## tetragonal ErVO4 (I4_1/a), (001) slab, d_slab = 8.3 Å
GGA-PBEsol results
remark: doubtful: the run may have ended in a false, metastable or unconverged electronic or spin state
electron affinity χ: 6.35 eV

## trigonal Al4PAsSb2 (P3m1), (11-20) slab, d_slab = 6.2 Å
LDA results
electron affinity χ: 4.70 eV

## InGa4PAs4 (Imm2), (010) surface, 4.0 Å film
mTASK results
electron affinity χ: 2.97 eV

## tetragonal Na2AgAsS4 (I-4), (100) slab, d_slab = 10.5 Å
TASK results
electron affinity χ: 3.52 eV

## CaBi2S4, neutral Bi vacancy in a sheet, 28-atom cell
HISS results
remark: doubtful
electron affinity χ: 5.04 eV

## RuPSe (P21/c), (010) surface, 11.8 Å film
MS1 results
electron affinity χ: 4.62 eV

## rhombohedral TiSnPtS6 (R3), two-dimensional (2D) nanosheet, 1 ML
r2SCAN+rVV10 results
remark: doubtful
electron affinity χ: 5.65 eV

## hexagonal LaSeF (P6_3/mmc), (11-20) slab, d_slab = 8.4 Å
LDA results
electron affinity χ: 3.21 eV